{"compound": "Cd2SrAs2", "space_group": "P-3m1", "method": "r2SCAN+rVV10", "average QTAIM atomic volume of Sr [Å^3]": 19.5, "average QTAIM atomic volume of Cd [Å^3]": 21.8, "average QTAIM atomic volume of As [Å^3]": 32.0}
{"compound": "HgAgBr6", "space_group": "P-1", "method": "r2SCAN+rVV10", "calculated band gap [eV]": 0.00}
{"compound": "Al2Cu8Si", "space_group": "C2/m", "method": "r²SCAN", "σ_abs/V for a small spherical nanoparticle in water at λ = 400–700 nm [μm²/μm³]": 20, "σ_abs/V for a small spherical nanoparticle in water at λ = 700–1350 nm [μm²/μm³]": 3.3}
{"compound": "W3V8Zr", "space_group": "P3m1", "method": "r²SCAN", "average interband contribution to Im(ε) in the 800–2500 nm range": 47}
{"compound": "PbLiI3", "space_group": "P21/m", "method": "r2SCAN+rVV10", "Pb 6s orbital occupancy per atom": 2.0, "normalized first moment of the occupied Pb 6s projected density of states about the VBM [eV]": -6.80, "Pb 6p orbital occupancy per atom": 1.6, "I 5p orbital occupancy per atom": 5.4, "normalized first moment of the occupied I 5p projected density of states about the VBM [eV]": -1.45}
{"compound": "CuFe2Y6", "space_group": "Immm", "method": "r²SCAN", "average volume per atom [Å³/atom]": 25.1}
{"compound": "Co9Cr2Ti", "space_group": "R3m", "method": "r²SCAN", "net magnetization [μ_B/atom]": 0.43}
{"compound": "Au3NiLa4", "space_group": "Pmm2", "method": "r²SCAN", "ε2 at 0.5 eV excluding the intraband (Drude) term": 68, "ε2 at 0.75 eV excluding the intraband (Drude) term": 40, "ε2 at 1 eV excluding the intraband (Drude) term": 29, "ε2 at 1.25 eV excluding the intraband (Drude) term": 25, "ε2 at 1.5 eV excluding the intraband (Drude) term": 21, "ε2 at 2 eV excluding the intraband (Drude) term": 13}
{"compound": "Zn2Pd6Si", "space_group": "P-62m", "method": "r²SCAN", "perceptual lightness L*": 82, "CIE 1976 a* coordinate": 0.00, "CIELAB b* (+ yellow, − blue)": 9, "C* value in CIELAB color space": 9}
{"compound": "Np5LiS8", "space_group": "P1", "method": "r²SCAN", "net magnetization [μ_B/atom]": 1.43}
{"compound": "Cu2RhMg", "space_group": "F-43m", "method": "r²SCAN", "formation enthalpy [eV per atom]": -0.14}
{"compound": "Cs2PdSe2", "space_group": "Immm", "method": "r2SCAN+rVV10 shifted to the HSE06 gap", "calculated optical absorption onset relative to Eg [eV]": 0.68, "photon energy at which the direct absorption coefficient reaches 10 μm⁻¹ [eV]": 2.94, "direct optical absorption coefficient α at λ = 589 nm [per μm]": 0.00, "ideal PCE at 0.5 μm absorber thickness (direct transitions only) [%]": 8.0}
{"compound": "NiCrO5P", "space_group": "C2/c", "method": "r2SCAN+U", "shear modulus [GPa]": 98.2, "tensile modulus [GPa]": 249, "lateral contraction ratio ν": 0.27, "volumetric mass density [g/cm^3]": 4.31, "bulk modulus of elasticity [GPa]": 175, "universal elastic anisotropy index": 0.20}
{"compound": "Sr3Mn2PuO9", "space_group": "C2/m", "method": "HSE", "calculated minimum direct band gap [eV]": 1.41}
{"compound": "Bi3Ni2", "space_group": "R-3c", "method": "r²SCAN", "elastic stiffness constant C11 [GPa]": 127, "elastic stiffness constant C12 [GPa]": 61.6, "elastic stiffness constant C13 [GPa]": 63.9, "elastic stiffness constant C33 [GPa]": 116, "elastic stiffness constant C44 [GPa]": 41.5, "elastic stiffness constant C14 [GPa]": -2.4}
{"compound": "HgRu2Lu3", "space_group": "P4/mmm", "method": "r²SCAN", "ε2 at 3 eV excluding the intraband (Drude) term": 8.7, "ε2 at 5 eV excluding the intraband (Drude) term": 11}
{"compound": "Cu4GeS4", "space_group": "P21/c", "method": "r²SCAN", "electron effective mass along a direction 5° from [10−1] [m0]": 0.16, "electron effective mass along b [m0]": 0.20, "electron effective mass along a direction 4° from [101] [m0]": 0.21}
{"compound": "V4TiMnO12", "space_group": "C2", "method": "r2SCAN+U", "elastic stiffness constant C46 [GPa]": -2.9}
{"compound": "GaIn8Pd3", "space_group": "Pm-3m", "method": "r²SCAN", "Pd 4d orbital occupancy per atom": 9.3, "DOS-weighted average of E − EF over occupied Pd 4d states [eV]": -3.47, "In 5s orbital occupancy per atom": 1.1, "DOS-weighted average of E − EF over occupied In 5s states [eV]": -5.58, "In 5p orbital occupancy per atom": 1.9, "DOS-weighted average of E − EF over occupied In 5p states [eV]": -3.34}
{"compound": "SnS2O8", "space_group": "P21/c", "method": "r²SCAN", "closest S–O contact distance [Å]": 1.41, "closest Sn–O contact distance [Å]": 2.03}
{"compound": "ZrFeF6", "space_group": "P-1", "method": "r2SCAN+U", "Curie–Weiss temperature [K]": -4.7}
{"compound": "Sn2Rh3Hf2", "space_group": "R3m", "method": "r²SCAN", "net magnetization [μ_B/atom]": 0.14}
{"compound": "ZnLaRbS3", "space_group": "Cmcm", "method": "r2SCAN+rVV10", "density of states effective mass for electrons [m0]": 0.61, "conduction band effective density of states Nc at room temperature [cm^-3]": 1.2e+19, "energy distance from the lowest conduction band to the next [eV]": 0.14, "effective mass (holes) [m0]": 2.0, "hole density-of-states effective mass [m0]": 5.6, "valence band effective density of states Nv at room temperature [cm^-3]": 3.3e+20}
{"compound": "Ge8Se7S", "space_group": "P-1", "method": "HSE", "calculated Eg (with SOC) [eV]": 1.40}